Calculated properties

Within r2SCAN, CaO3 (space group Aea2) (+1.5% biaxial strain in the (001) plane, other dimensions held) is found to have a static εr of 9.2.
Within r2SCAN, Sr2Lu2Cu2Se3S3 (space group Cm) (-1.5% uniaxial strain along [010]) is found to have a static εr of 14.4.
Cs6Au2IBr3 (space group C2) was studied in r2SCAN, where its static εr equals 5.6.
AlGa3O4 (space group C2) was studied in r²SCAN+D4, where its static εr equals 15.0.
LuYO3 (space group P21/m) was studied in PBEsol, where its static εr equals 12.5.
Within PBEsol, RbSbTe2 (space group R-3m) (remark: doubtful) is found to have a static εr of 35.7.
ZnCd3Te3Se (space group R3m) was studied in r2SCAN (remark: doubtful), where its static εr equals 10.8.
SbPO4 (space group Cmcm) was studied in PBEsol, where its static εr equals 35.6.